First-principles data

Ba5SrO6 (C2/m) | r²SCAN | enthalpy of formation: -2.78 eV per atom
rhombohedral Ti₂PdCu₂Zn₂ (R3̄m, rhombohedral), neutral Pd-on-Zn antisite defect, 28-atom simulation cell | GGA-PBEsol (remark: doubtful: the cell isn't fully relaxed) | electronic density of states near the Fermi level (within about 0.4 eV): 0.642 states/eV per atom | DOS spin polarization near EF: 0.80 % | total magnetic moment per cell: 2.176 μB | max. atomic spin moment ms: 0.489 μB
BiO2 (C2/c), (001) surface, 14.6 Å film | PBEsol+D3(BJ) | work function Φ: 6.29 eV
MgGeAs2 (I-42d), Ti substituting for Mg, 1 in 8 | evGW@r²SCAN (remark: doubtful) | calculated width of the largest electronic gap close to EF: 0.880 eV
tetragonal RhPd₂In₄ (I4/mmm, tetragonal), neutral Pd monovacancy, 28-site supercell, all Δμ = 0 relative to the elemental phases | r²SCAN+SOC | formation enthalpy: 0.88 eV
hexagonal Co₃Si (P6₃/mmc, hexagonal), As at the Co position, 1 of 18 replaced | GGA-PBEsol | substitutional energy: 0.64 eV
rhombohedral In₃Se (R3̄m, rhombohedral), P at the Se position, 1 of 7 replaced | r²SCAN+SOC | electronic density of states near the Fermi level (within about 0.4 eV): 0.362 states/eV per atom
tetragonal Rb₅AuO₂Te (P4/mmm, tetragonal) | OFR2 | CBM effective mass: 0.95 mₑ